Q: What does detailed balance with unit sticking on rev-vdW-DF2 give for the cyclopentadiene/Ir(100) adsorption system (remark: this method missed its lab check on binding energies)?
A: The log10(k$_d$/s⁻¹) for desorption at 200 °C is -13.4, the log10(k$_d$/s⁻¹) for desorption at 300 °C is -7.8 and the log10(k$_d$/s⁻¹) for desorption at 400 °C is -3.9.

Task: estimate the rev-vdW-DF2 result for the CH$_3$C(CH$_2$)CH$_3$ adsorbate on Ni(111).
Answer: d(C_ads–Ni_surf), shortest 2.02 Å and longest intra-adsorbate C-C bond length 1.51 Å

Q: What does TASK give for the oxygen-vacancy–fluorine complex near the interface of SiO$_2$-capped polar GaN (1.2 Å into amorphous SiO$_2$ from interface 1 (Ga face, (0001), of GaN)) (remark: one site in one model; includes a wider rearrangement of the stack; the same calculation in HSE06 missed its lab check)?
A: The ε(+1/-1) − E$_{VBM}$, GaN is 2.42 eV.

Task: estimate the rev-vdW-DF2 result for the reaction Hf(MeCp)2(CH3)* → Hf(MeCp)2* + CH3* on Si-terminated HfSi(210) (axes b < c < a).
Answer: breaking Hf-C bond distance at the TS 4.44 Å, magnitude of the imaginary frequency at the transition state in the rigid-slab approximation 64 cm-1, net Bader charge of the adsorbate at the transition state -0.25 e and zero-point energy correction to the forward activation energy -0.02 eV

Q: What does r2SCAN molecular dynamics give for a struck O lattice atom in indium gallium zinc oxide (layered, Ga/Zn-ordered structure, axes b < a < c, bonded to 3 In and 1 Zn, 182-atom cell at 0 K, kicked along [-0.74 1 -0.52], 51° from pointing at a bonded neighbour, on a line that passes 0.7 Å from the Ga atom 3.8 Å ahead) (remark: this method missed its lab check in oxides; may be off, as a trajectory didn't conserve energy well; may depend on the k-points and the cell's size; from the kinematics of one head-on collision with a free atom)?
A: The minimum xenon ion kinetic energy to reach the recoil threshold for any stable defect is 42.3 eV and the minimum incident electron energy to transfer the threshold displacement energy (any surviving defect) is 108 keV.

Task: estimate the r2SCAN result for a Ga atom (bonded to 4 O; 3.63 Å from the defect) at interstitial H (charge -1; as H on metal; nearest metals Zn at 1.7 Å, In at 1.9 Å, Zn at 2.5 Å, Ga at 2.9 Å and In at 3.2 Å) in amorphous In-Ga-Zn oxide (In:Ga:Zn = 5:1:3) (remark: such values missed their lab check; a learned potential made the glass; usually not the lowest form at this charge).
Answer: nuclear quadrupole coupling constant C_Q of ⁷¹Ga 13.9 MHz and EFG asymmetry parameter η 0.69

Q: What does r2SCAN give for Fe_Si at the C-core 30° Shockley partial in the basal plane of carborundum (P6$_3$mc) (4H polytype, Burgers vector 1/3⟨1-100⟩, line along ⟨11-20⟩, glide plane (0001), core structure: glide set, with its core atoms paired along the line, one defect per 12.3 Å of line) (remark: this method missed its lab check in Si; an electronic state is unsure)?
A: The binding energy to the dislocation (positive = attractive) at a Fermi level 0.44 eV above the VBM is 1.21 eV and the binding energy to the dislocation (positive = attractive) at a Fermi level 1.85 eV above the VBM is 0.93 eV.

Task: estimate the r2SCAN+rVV10 on r2SCAN geometries result for the recoil ejection of OH from the surface of rearranged form of amorphous HfO2 with F, then modified (added HF: 0.8 per nm²) (surface-normal impulse toward the vacuum on all of OH, linked to the slab by 2 O–Hf bonds, its O located 2.52 Å below the uppermost atom, 1.19 nm² cell at 0 K) (remark: not checked against measurements; a learned potential made the glass).
Answer: frozen-fragment dissociation energy for loss of neutral OH 6.67 eV